formula & system & functional & remark & result \\
\hline
cyclo[CH(O)CH$_2$CHCHCHCH$_2$CH$_2$CH]* + * → cyclo[CH$_2$CH$_2$CHCHCH$_2$CHCHCH]* + O* over Cu(111) & - & optB88-vdW//rev-vdW-DF2 & the same calculation in rev-vdW-DF2 missed its lab check & barrier height from the adsorbed reactant to the transition state 0.79 eV \\
reaction Ti(CH3CH(CH2)CH3)(CH3)Cl2* → Ti(CH3C(CH2)CH3)(CH3)Cl2* + H* on Al-terminated γ-TiAl(110) & - & optB88-vdW//rev-vdW-DF2 & the same calculation in rev-vdW-DF2 missed its lab check; further bonds break past the saddle & barrier height from the adsorbed reactant to the transition state 0.88 eV \\
reaction MoCp(CO)2(NO)* → Mo(CO)2(NO)* + (Cp)* on Mo(110) precovered with 1.7 (Cp) per nm² & cell cross-section 1.75 nm^2 & RPBE//rev-vdW-DF2 & an adsorbed state may be short-lived; it may split as it lands; the barrier may be too high, as the path starts above the reactants' lowest state & barrier height from the adsorbed reactant to the transition state 3.23 eV \\
SiClI$_3$* dissociation to SiI$_3$* + Cl* on Si-terminated PtSi(011) (cell axes ordered b < a < c) & - & r2SCAN+rVV10//rev-vdW-DF2 & the same calculation in rev-vdW-DF2 missed its lab check; a pose with a barely broken bond is lower; the path may rise further; it probably has a faster way to split; only an estimate, as no saddle converged & barrier height from the adsorbed reactant to the transition state 0.04 eV \\
reaction Ni(iPr-amd)2* → Ni(CH3CH(CH3)NC(CH3)NC(CH3)CH3)(iPr-amd)* + H* on Al/Ni-terminated NiAl(110) precovered with 0.6 iPr-amd per nm² & 1.64 nm² cell, iPr-amd: N,N'-diisopropylacetamidinate & r2SCAN+rVV10//rev-vdW-DF2 & the same calculation in rev-vdW-DF2 missed its lab check on clean surfaces' barriers & barrier height from the adsorbed reactant to the transition state 1.08 eV; E$_{TS}$ − E(gas-phase reactant) -0.06 eV \\
reaction (CH3)2NNH2* → N(CH3)2* + NH2* on Ru(0001) precovered with 1.9 (EtCp) per nm² & cell cross-section 1.59 nm^2 & rev-vdW-DF2 & this method missed its lab check on clean surfaces' barriers & barrier height from the adsorbed reactant to the transition state 0.24 eV \\
CH$_2$C(O)CHCCHC(a) → CCHCCHCO(a) + CH$_2$(a) on the rhodium (111) surface & - & r2SCAN+rVV10//rev-vdW-DF2 & the same calculation in rev-vdW-DF2 missed its lab check; the slab's lower magnetic state isn't used & barrier height from the adsorbed reactant to the transition state 1.23 eV \\
cleavage of hydrogen from surface-bound HCN, with CN and H both staying adsorbed, on tetragonal MoSi$_2$(112) terminated by silicon & - & r2SCAN+rVV10//rev-vdW-DF2 & the same calculation in rev-vdW-DF2 missed its lab check; the surface itself rearranges & barrier height from the adsorbed reactant to the transition state 1.33 eV \\
reaction Mo(N(CH3)2)2* → Mo(N(CH3)2)* + N(CH3)2* on Si-terminated Mo3Si(110) & - & optB88-vdW//rev-vdW-DF2 & the same calculation in rev-vdW-DF2 missed its lab check & barrier height from the adsorbed reactant to the transition state 0.66 eV \\
the reaction CHCHO* → HCO* + CH* on Ni(111) & - & rev-vdW-DF2 & this method missed its lab check & barrier height from the adsorbed reactant to the transition state 0.77 eV \\
formation of SiCl$_2$* and an adsorbed bromine atom from SiBrCl$_2$* on silicon-terminated C49-type TiSi$_2$(021) (Miller indices for a < c < b) & - & r2SCAN+rVV10//rev-vdW-DF2 & the same calculation in rev-vdW-DF2 missed its lab check & barrier height from the adsorbed reactant to the transition state 0.50 eV \\
the reaction CH2CNC* → CH2C* + CN* on Co(0001) & - & RPBE//rev-vdW-DF2 & - & barrier height from the adsorbed reactant to the transition state 0.27 eV \\
surface reaction COOH_ads → CO$_2$_ads + H_ads on single-crystal W(110) & - & RPBE//rev-vdW-DF2 & - & barrier height from the adsorbed reactant to the transition state 0.86 eV \\
the reaction HN(CH3)2* → N(CH3)2* + H* on Si-terminated IrSi(011) (axes b < a < c) & - & optB88-vdW//rev-vdW-DF2 & the same calculation in rev-vdW-DF2 missed its lab check & barrier height from the adsorbed reactant to the transition state 0.79 eV; E$_{TS}$ − E(gas-phase reactant) -0.91 eV \\
CH$_3$C(CH$_2$)CH$_3$(ad) → CH$_3$C(CH)CH$_3$(ad) + H(ad) on β-Mo$_2$N(001) (Mo/N-terminated) & - & rev-vdW-DF2 & this method missed its lab check & barrier height from the adsorbed reactant to the transition state 0.54 eV; E$_{TS}$ − E(gas-phase reactant) -0.89 eV \\
surface reaction CCCCC_ads → CCCC_ads + C$_{ads}$ at the Si-terminated (111) surface of CoSi$_2$ & - & rev-vdW-DF2 & this method missed its lab check; the surface itself rearranges; the barrier may be far too high, as the path may not begin at the reactant's lowest pose & barrier height from the adsorbed reactant to the transition state 1.45 eV \\